Simulation summary

PBEsol predicts that Cu$_{6}$Ga$_{6}$Y in C2/m has a D(E) averaged from about 0.4 eV below to about 0.4 eV above E$_{F}$ of 0.257 states/eV per atom.